DFT results

r²SCAN run on Os5ScZr4(0001) surface [R-3m, #166] finished: surface energy per unit area = 2.9 J m⁻²